DFT results

the (11-20) Al5As2Sb3 surface in R3m, No. 160 (6.3 Å thick) was studied in DFT-PBEsol, where its electron affinity (EA) equals 5.04 eV.

Within SOGGA, the (10-10) surface of Fe3In in P63/mmc (9.3 Å film) is found to have a vacuum work function of 4.41 eV.

A neutral Ti vacancy defect in TiSi4C5 in I-4, No. 82 (40-atom simulation cell) was studied in TASK, where its net magnetic moment of the simulation cell (spin only) equals 4 Bohr magnetons and its maximum atom-resolved spin moment equals 0.429 Bohr magnetons.

Within DFT-HSE06, the (100) KLiS surface in P4/nmm, No. 129 (8.5 Å thick) is found to have a calculated lowest direct bandgap of 3.269 eV.

Within MACE-MPA-0 (machine-learned potential), a neutral Rh vacancy defect in RhAuCu4 in F-43m, No. 216 (24-atom cell, μ_i = μ_i(pure element)) is found to have a formation energy E_f of 0.72 eV.

Within SOGGA, the (100) InSnBi surface in I4mm, No. 107 (7.2 Å thick) (remark: doubtful) is found to have a density of electronic states g(E) within roughly 0.2 eV on either side of the Fermi level of 0.348 states/eV per atom.

Within DFT-PBEsol, a S atom occupying an O lattice site (site 1 of 2) in ScGe2TaO8 in I-4m2, No. 119 (1 in every 32 substituted) is found to have a substitutional energy of 4.17 eV.

Within DFT-PBEsol, the (11-20) Zr2TiN surface in P63/mmc, No. 194 (6.3 Å thick) is found to have a vacuum work function of 3.07 eV.

the (001) Pd6AuIn5 surface in Immm, No. 71 (20.5 Å thick) was studied in DFT-PBEsol, where its vacuum work function equals 4.57 eV.

Co7Pt6 in R-3m, No. 166 was studied in MACE-MPA-0 (machine-learned potential) (remark: without LO-TO splitting), where its highest-frequency Γ mode without LO–TO splitting equals 270 1/cm.

A neutral Au-on-Mn antisite defect in NbMnAu2 in P4/mmm, No. 123 (32-atom simulation cell) was studied in DFT-HSE06, where its density of electronic states g(E) within roughly 0.4 eV on either side of the Fermi level equals 0.464 states/eV per atom, its near-E_F spin polarization equals 1.76 %, its net magnetic moment of the simulation cell (spin only) equals 4.621 Bohr magnetons and its maximum atom-resolved spin moment equals 4.455 Bohr magnetons.

Within DFT-PBEsol, the (010) Mg2SSe surface in Pmmn, No. 59 (16.0 Å thick) is found to have an IP of 5.02 eV.